[r2SCAN+rVV10] C8H7CuIN3 (#2): second-order elastic constant C11 = 26.1 GPa, second-order elastic constant C12 = 15.6 GPa, second-order elastic constant C13 = 9.2 GPa, second-order elastic constant C22 = 19.1 GPa, second-order elastic constant C23 = 11.3 GPa, second-order elastic constant C33 = 22.5 GPa
[r2SCAN+rVV10] Ta3SI7 (#156): heat of formation = -0.7 eV per atom
[r2SCAN+rVV10] BiScTe3 (#160): electron density-of-states effective mass = 3.1 m0, effective density of states in the conduction band at 300 K = 1.4e+20 per cm³, energy separation to the next conduction band = 0.42 eV, hole effective mass m_h* = 0.49 m0, density of states effective mass of holes = 0.61 m0, effective density of states at the valence band edge at 300 K = 1.2e+19 per cm³
[r2SCAN shifted to the HSE06 gap] Cs2GeTe3O12 (#166): n(0) = 1.89, ion-clamped dielectric constant = 3.59, refractive index n (λ = 589 nm) = 1.94, birefringence Δn at long wavelengths = 0.043, Δn(589 nm) = 0.044, E_onset (direct absorption, α = 1/μm) = 3.23 eV
[r2SCAN+U] MoSi2O6 (#15): mean local plus induced spin moment per Mo atom = 2 μB
[DFT (r2SCAN)] Nd3UO6Cl3 (#176): valence-band separation E_v1 − E_v2 = 0.30 eV
[DFT (r2SCAN)] ZrTe3O8 (Ia-3): theoretical density = 5.41 g cm⁻³
[DFT (r2SCAN)] Pb2TiF8 (#12): mean Bader basin volume V_Bader of Pb = 21.3 Å³, mean Bader basin volume V_Bader of Ti = 6.5 Å³, mean Bader basin volume V_Bader of F = 15.6 Å³
[DFT (r2SCAN)] Ta5Nb6Sb (Immm): optical reflectivity R at 450 nm = 47 %, optical reflectivity R at 550 nm = 51 %, optical reflectivity R at 633 nm = 58 %, optical reflectivity R at 650 nm = 61 %
[DFT (r2SCAN)] YZrFe8B2 (#191): absorption cross section per particle volume (C_abs/V) for a small sphere immersed in water, 400 to 700 nm = 14 μm²/μm³, absorption cross section per particle volume (C_abs/V) for a small sphere immersed in water, 700 to 1350 nm = 4.6 μm²/μm³
[DFT (r2SCAN)] V2WMn (#123): calculated E_g (with SOC) = 0.00 eV
[DFT (r2SCAN)] Sr2AgAu6Al (C2/m): partial DOS of Sr 4d states at E_F per eV and Sr atom = 0.40, partial DOS of Ag 4d states at E_F per eV and Ag atom = 0.046, partial DOS of Au 5d states at E_F per eV and Au atom = 0.069, partial DOS of Al 3p states at E_F per eV and Al atom = 0.42
[r2SCAN+rVV10] SbF3 (#40): number of electrons in occupied 5s states per Sb atom = 1.7, barycentre of the filled part of the Sb 5s band referenced to the valence band edge E_v = -4.84 eV, number of electrons in occupied 5p states per Sb atom = 1.1, barycentre of the filled part of the Sb 5p band referenced to the valence band edge E_v = -3.71 eV, number of electrons in occupied 2p states per F atom = 5.6, barycentre of the filled part of the F 2p band referenced to the valence band edge E_v = -3.38 eV
[DFT (r2SCAN)] LaNi9Ge2 (#141): mean net atomic charge of La from Bader analysis = 1.56 e, mean net atomic charge of Ni from Bader analysis = -0.19 e, mean net atomic charge of Ge from Bader analysis = 0.07 e
[DFT (r2SCAN)] La12Ru6Bi (#204): absorption cross section per particle volume (C_abs/V) for a small sphere immersed in water, 400 to 700 nm = 14 μm²/μm³, absorption cross section per particle volume (C_abs/V) for a small sphere immersed in water, 700 to 1350 nm = 4.2 μm²/μm³
[r2SCAN+rVV10] Y4SbTe3 (#65): nearest-neighbour Y–Sb distance = 3.01 Å, nearest-neighbour Y–Te distance = 3.08 Å
[DFT (r2SCAN)] CaPd3Sb (Imma): density of states at the Fermi energy = 0.27 per eV per atom
[r2SCAN+rVV10] Na3BaSr2BiAs2 (#38): calculated minimum direct band gap = 1.12 eV, calculated E_g (with SOC) = 0.88 eV
[DFT (r2SCAN)] Ba2Ca3Si7 (#189): reflectance trough wavelength = 620 nm, dip reflectivity R_dip = 33 %
[DFT (r2SCAN)] Mg8Ir4B (#227): absorption cross section per particle volume (C_abs/V) for a small sphere immersed in water, 400 to 700 nm = 17 μm²/μm³, absorption cross section per particle volume (C_abs/V) for a small sphere immersed in water, 700 to 1350 nm = 5.7 μm²/μm³
[DFT (r2SCAN)] La6ZnGe (#139): imaginary part of the dielectric constant due to interband transitions at 0.5 eV = 107, imaginary part of the dielectric constant due to interband transitions at 0.75 eV = 73, imaginary part of the dielectric constant due to interband transitions at 1 eV = 62, imaginary part of the dielectric constant due to interband transitions at 1.25 eV = 43, imaginary part of the dielectric constant due to interband transitions at 1.5 eV = 32, imaginary part of the dielectric constant due to interband transitions at 2 eV = 24
[r2SCAN+rVV10] Rb2Pu2HfS6 (#12): mean net atomic charge of Rb from Bader analysis = 0.82 e, mean net atomic charge of Pu from Bader analysis = 1.82 e, mean net atomic charge of Hf from Bader analysis = 2.26 e, mean net atomic charge of S from Bader analysis = -1.26 e
[r2SCAN+rVV10 shifted to the HSE06 gap] TbAgTe2 (#113) (remark: 4f levels left out): calculated offset of the absorption onset above the band gap = 0.48 eV, E_onset (direct absorption, α = 10/μm) = 2.53 eV, optical absorption coefficient for vertical transitions at a wavelength of 589 nm = 2.9 per μm, photovoltaic efficiency limit of a 0.5 μm film from direct optical transitions = 19.7 %
[r2SCAN+U shifted to the HSE06 gap] Na5Fe2(CO3)2(PO4)2 (#6): n(0) = 1.65, ion-clamped dielectric constant = 2.72, refractive index n (λ = 589 nm) = 1.69, birefringence Δn at long wavelengths = 0.100, Δn(589 nm) = 0.113, E_onset (direct absorption, α = 1/μm) = 2.39 eV